Calculated properties

scalar-relativistic ωB97M-V run on isolated neutral Ga–Tl diatomic system, lowest electronic state found, relative to the separate atoms (remark: not checked against measurements) finished: interaction energy ΔE_int at 0.8 Å = 538.8 eV, interaction energy ΔE_int at 0.9 Å = 335.7 eV, interaction energy ΔE_int at 1 Å = 212.4 eV
r²SCAN run on monoclinic HfO2 [P21/c], interstitial B, net spin 1 μB at charge +2 and 0 μB at charge +1, in a metastable form at charge +2 (remark: one charge is never the lowest (negative U); such barriers missed their lab check, and real ones can be far lower) finished: classical barrier to electron trapping by the defect in charge state +2, from configuration-coordinate curves = 0.22 eV, Marcus-theory energy barrier to electron capture, initial charge +2 = 0.15 eV
binary-encounter-Bethe (BEB) theory on Hartree-Fock orbitals with an ωB97M-V threshold run on gaseous InMe(NMe2), name: (dimethylamido)(methyl)indium (remark: not checked against measurements) finished: maximum total electron-impact ionization cross section = 15.3 Å², electron energy at the peak of the ionisation cross section = 74 eV
r²SCAN run on Ru [P6₃/mmc], Mo on Ru's site at the top of the slip by 1/3[1-100] on (0001) finished: Bader charge on Mo at the site closest to the fault plane = 0.82 e, nearest-neighbour distance of Mo at the site closest to the fault plane = 2.658 Å, Bader charge of Mo far from the fault = 0.85 e, shortest interatomic distance to Mo at a site far from the fault = 2.645 Å, relaxation volume far from the fault = 1.9 Å3
HSE06-D3//r²SCAN+rVV10 run on SiHCl₃ on the (101) surface of α-cristobalite SiO₂ carrying 4.9 Si–CH₃ groups per nm², coverage 0.61 per nm², intact (remark: not checked against measurements) finished: adsorbate binding energy Eb (more negative = stronger binding) = -0.44 eV
r²SCAN run on interstitial O in amorphous In-Ga-Zn-O with an In:Ga:Zn atomic ratio of 2:1:1, at a site where it rests at charge 0 as a peroxide ion, with O bonded to In at 2.25 Å, In at 2.38 Å, In at 2.43 Å, and O bonded to In at 2.27 Å, Ga at 2.34 Å, In at 2.47 Å, Fermi level at the conduction band minimum, against ½O2 (remark: a learned potential made the glass; not checked against measurements, and a related check on crystals missed; one site in one model) finished: ΔEf (charge 0) = 0.39 eV
harmonic transition-state theory on optB88-vdW//rev-vdW-DF2 run on the reaction SiN(CH3)2* → N(CH3)2* + Si* on Ru/Si-terminated CsCl-type RuSi(110) (remark: the same calculation in rev-vdW-DF2 missed its lab check on barriers) finished: log10 of the forward rate coefficient in s⁻¹ at 200 °C = 0.7, log10 of the forward rate coefficient in s⁻¹ at 300 °C = 2.7, log10 of the forward rate coefficient in s⁻¹ at 400 °C = 4.1, log10 kb (s⁻¹ per site, unit coverages) at 300 °C = 12.2
r²SCAN+rVV10//rev-vdW-DF2 run on SiCl2SiCl3 adsorbed on Si-terminated C49-TiSi2(021) (axes a < c < b) (remark: the same calculation in rev-vdW-DF2 missed its lab check) finished: E_f [HCl(g)/SiH₄(g)/H₂(g) reference] = -5.12 eV
rev-vdW-DF2 run on BOC(CF₃)(CHC(CF₃)(O))* → hfac* + B* on the Ir(111) surface, hfac: hexafluoroacetylacetonate (remark: this method missed its lab check; the barrier may be too low, as DFT didn't follow the whole path; a much lower path may exist) finished: reaction barrier measured from the adsorbed reactant = 1.66 eV
ωB97M(2)//PBE0-D3(BJ) run on gas-phase reaction GeMe3Cl → GeMe2Cl + Me finished: enthalpy of bond dissociation at 298 K = 343.2 kJ mol⁻¹
HSE run on ZnPtSc [Cmcm], r2SCAN structure, axes a < c < b finished: ρ₀λ product along a (constant mean free path approximation) = 9.64 ×10⁻¹⁶ Ω m², resistivity–mean free path product for transport along b, constant-λ approximation = 18.1 ×10⁻¹⁶ Ω m², resistivity–mean free path product for transport along c, constant-λ approximation = 14.7 ×10⁻¹⁶ Ω m², ρ·λ (constant-MFP model, with ρ taken as 3/Tr σ) = 13.2 ×10⁻¹⁶ Ω m²
rev-vdW-DF2//r²SCAN+rVV10 run on bare wurtzite ZnO(10-10), reaction Zn* + 2 HCl(g) + PEt3(g) → Zn vacancy holding 2 H + ZnCl2(PEt3)(g) at a top Zn atom (originally bonded to 3 O), 1.34 nm² cell (remark: not checked against measurements) finished: overall reaction energy, normalized per atom removed = -2.33 eV